Calculated properties

intermetallic MnFePtNi (Pmmm) by DFT (PBE) → unit-cell parameter a 3.657 Å, b-axis length 3.781 Å, unit-cell edge length c 3.795 Å, crystallographic density Dx 11.54 g/cm3, mean nearest-neighbour (NN) spacing 2.630 Å
zinc indium scandium oxide (Zn3InScO6) (R3m), +3% [11-20] uniaxial strain by DFT (r2SCAN) → unit-cell parameter a 3.372 Å, unit-cell edge length c 41.41 Å, crystallographic density Dx 5.396 g/cm3, mean nearest-neighbour (NN) spacing 1.992 Å, shortest Zn nearest-neighbour distance 1.935 Å, maximum first-shell bond length around zinc 2.060 Å
holmium nickel silicide (Ho3Ni6Si2) (Im-3m) by DFT (PBE) → unit-cell parameter a 8.733 Å
beryllium zinc oxide (BeZnO2) (P3m1), -0.5% [1-100] uniaxial strain by DFT (PBE) → unit-cell parameter a 2.962 Å, unit-cell edge length c 5.017 Å, crystallographic density Dx 4.619 g/cm3, mean nearest-neighbour (NN) spacing 1.729 Å, shortest Zn nearest-neighbour distance 1.945 Å, maximum first-shell bond length around zinc 1.970 Å